Calculated properties

α-cristobalite SiO2(101) with a single-silanol density of 4.9 nm⁻², band of the N-N stretch of NH2 bonded to N and Ru (mixed with the wag of NH2 bonded to N and Ru; one mode per cell) at the reacting site after the step O-Ru(EtCp)* + N2H4 → O-Ru(NHNH2)* + EtCpH (earlier: Ru(EtCp)(dmpd) binds at O-H and loses dmpd as Hdmpd; dmpd = 2,4-dimethylpentadienyl), cell area 1.6 nm² by GGA-PBEsol (remark: the product may have lower forms) -> bond length averaged over the stretching bonds 1.421 angstrom